rearranged clean β-Ga₂O₃(010) following O → 2 F substitution at 2.9 sites/nm², removal of one surface atom as GaF3(g), periodic surface cell, 1.37 nm² in area / rev-vdW-DF2//r2SCAN+rVV10 (remark: not checked against measurements; a rebuilt layer, which a real surface needn't reach; an upper bound) / removal energy of the most easily removed site found, with surface species providing any ligands 5.60 eV
initially bare Si0.5Ge0.5(100), with buckled dimers (p(2×2)), after adsorbing 16.3 F per nm², removal of one surface atom as SiF3(g), 1.23 nm² cell / HSE06//r2SCAN+rVV10 (remark: not checked against measurements; a rebuilt layer, which a real surface needn't reach; an upper bound; one random arrangement of the alloy) / removal energy of the most easily removed site found, with surface species providing any ligands 2.58 eV
initially unpassivated copper (100) surface with bromine adsorbed to an areal density of 1.0 atoms/nm², removal of one surface atom as Cu(g), periodic surface cell, 1.01 nm² in area / r2SCAN+rVV10 (remark: not checked against measurements; an upper bound) / removal energy of the most easily removed site found, with surface species providing any ligands 4.59 eV
hydroxylated MgO(111) with 9.8 of its 13.1 bridging OH groups per nm² replaced by Cl, removal of one surface atom as MgCl2(g), periodic surface cell, 0.92 nm² in area / RPBE//r2SCAN+rVV10 (remark: not checked against measurements; a rebuilt layer, which a real surface needn't reach; an upper bound; this coverage is unstable against its neighbours, or a lower structure was missed) / removal energy of the most easily removed site found, with surface species providing any ligands 1.25 eV
H-saturated Si(110) (one H bonded to each top Si atom) after 1.6 H per nm² has been adsorbed, removal of one surface atom as SiH2(g), periodic surface cell, 1.25 nm² in area / rev-vdW-DF2//r2SCAN+rVV10 (remark: not checked against measurements; a rebuilt layer, which a real surface needn't reach; an upper bound) / removal energy of the most easily removed site found, with surface species providing any ligands 3.42 eV
initially bare monoclinic HfO₂ (1̄11) surface at a HBr coverage of 3.1 nm⁻², removal of one surface atom as H2O(g), periodic surface cell, 1.31 nm² in area / rev-vdW-DF2//r2SCAN+rVV10 (remark: not checked against measurements; a rebuilt layer, which a real surface needn't reach; an upper bound) / removal energy of the most easily removed site found, with surface species providing any ligands 1.26 eV
hydroxylated wurtzite ZnO(0001), with 5.6 bridging OH per nm², after adsorbing 1.8 HCl per nm², removal of one surface atom as H2O(g), 1.08 nm² cell / HSE06//r2SCAN+rVV10 (remark: not checked against measurements; a rebuilt layer, which a real surface needn't reach; an upper bound; the polar slab has an unscreened field) / removal energy of the most easily removed site found, with surface species providing any ligands 1.09 eV
initially unpassivated aluminum (100) surface with oxygen adsorbed to an areal density of 6.3 atoms/nm², removal of one surface atom as Al(g), periodic surface cell, 1.27 nm² in area / RPBE//r2SCAN+rVV10 (remark: not checked against measurements; a rebuilt layer, which a real surface needn't reach; an upper bound) / removal energy of the most easily removed site found, with surface species providing any ligands 3.64 eV
initially bare amorphous InGaZnO4, after replacing 3.4 O per nm² by 2 F each, removal of one surface atom as GaF3(g), 1.16 nm² cell / HSE06//r2SCAN+rVV10 (remark: not checked against measurements; a rebuilt layer, which a real surface needn't reach; an upper bound; one patch of a glass that a learned potential made) / removal energy of the most easily removed site found, with surface species providing any ligands 4.29 eV
structurally rearranged OH-functionalized amorphous Ta₂O₅ that has adsorbed 1.6 HF molecules per square nanometer, removal of one surface atom as H2O(g), periodic surface cell, 1.27 nm² in area / rev-vdW-DF2//r2SCAN+rVV10 (remark: not checked against measurements; an upper bound; one patch of a glass that a learned potential made) / removal energy of the most easily removed site found, with surface species providing any ligands 0.96 eV
initially bare TiN(100), after adsorbing 1.4 F per nm², removal of one surface atom as TiF(g), 0.71 nm² cell / rev-vdW-DF2//r2SCAN+rVV10 (remark: not checked against measurements; an upper bound) / removal energy of the most easily removed site found, with surface species providing any ligands 8.04 eV
initially clean RuAl(110) after adsorption of 1.0 H atoms per nm², removal of one surface atom as Ru(g), periodic surface cell, 1.00 nm² in area / RPBE//r2SCAN+rVV10 (remark: not checked against measurements; an upper bound; r2SCAN+rVV10's magnetism here may be an artefact) / removal energy of the most easily removed site found, with surface species providing any ligands 6.57 eV